When CoCrO₃(PO₄) [P2₁] (element: Li) is calculated with r²SCAN+U, the mean binding energy of Li in the voids is 4.77 eV, the mean voltage on filling with Li is 4.77 V, the swelling on filling with Li is 3.1 %, the Li atoms taken up per formula unit is 1 and the energy above rivals once filled with Li is 13 meV per atom.